Calculated properties

Compound	Symmetry	System	Theory	Result
LaNi2Al3	No. 191	-	rMS-RPBEl	DOS near EF (about ±0.2 eV) 0.671 states/eV per atom
In5N3As2	R3m	-	mTASK	DOS near EF (about ±0.2 eV) 0.087 states/eV per atom
Y2Au2Sn	No. 71	lattice parameters set to Y2Pt2Sn values	DFT (r2SCAN)	DOS near EF (about ±0.2 eV) 0.657 states/eV per atom; direction-averaged Drude plasma frequency 4.090 eV; product of resistivity and electron mean free path, averaged over directions 15.81 10⁻¹⁶ Ω m²
CaAu	No. 63	-	DFT-PBEsol	DOS near EF (about ±0.2 eV) 0.572 states/eV per atom; mean carrier speed at the Fermi energy 5.348 10⁵ m/s
TaIr2Cu	I4/mmm	+0.8% biaxial strain in the (001) plane	hybrid DFT (HSE06)	DOS near EF (about ±0.2 eV) 0.300 states/eV per atom; mean carrier speed at the Fermi energy 8.256 10⁵ m/s; energy difference ΔE with respect to the unstrained lattice 1.115 meV per atom; average in-plane stress (tensile positive) 1.517 GPa
TaPdGe	No. 186	-	DFT (r2SCAN)	DOS near EF (about ±0.2 eV) 0.582 states/eV per atom; direction-averaged Drude plasma frequency 2.834 eV; Drude ħω_p (ab-plane component) 2.172 eV; c-axis Drude plasma frequency 3.828 eV; product of resistivity and electron mean free path, averaged over directions 20.31 10⁻¹⁶ Ω m²; basal-plane resistivity scaling figure of merit (ρ0λ) 31.83 10⁻¹⁶ Ω m²
MgLa4Zn	No. 123	-	hybrid DFT (HSE06)	DOS near EF (about ±0.2 eV) 0.955 states/eV per atom
Hf2TiAl	P4/mmm	-	DFT-PBEsol	DOS near EF (about ±0.2 eV) 0.841 states/eV per atom; mean carrier speed at the Fermi energy 2.360 10⁵ m/s; Voigt–Reuss–Hill shear modulus 68.86 GPa; aggregate Young's modulus Y (VRH) 172.6 GPa; single-crystal elastic constant C11 179.5 GPa; single-crystal elastic constant C12 82.10 GPa